{"formula": "O vacancy with added H near the interface of amorphous HfO2 on monolayer WSe2", "case": "in the amorphous HfO2, 2.0 Å away from interface 1", "xc": "r²SCAN+rVV10", "remark": "one site in one model; the passivant doesn't stay bonded at the defect; a nearby site is lower; a lower state of another sort isn't counted; includes a wider rearrangement of the stack; an unsure charge correction; the same calculation in HSE06 missed its lab check", "thermodynamic charge transition level ε(+3/+1) relative to the valence band maximum of monolayer WSe2 [eV]": 0.52}